Calculated properties

* the reaction Ir(acac)* → Ir(CH3C(O)CHC(CH2)O)* + H* on Si-terminated IrSi(011) (axes b < a < c), acac: acetylacetonate: r2SCAN+rVV10//rev-vdW-DF2 (remark: the same calculation in rev-vdW-DF2 missed its lab check) activation barrier relative to the adsorbed reactant 0.72 eV